formula	symmetry	functional	electron mean free path due to electron-phonon scattering at room temperature [nm]	phonon-limited electrical resistivity at room temperature [micro-ohm cm]
Fe8Ni	I4/mmm	phonons alone in PBEsol, with the spins held in order, at 300 K	12.5	9.64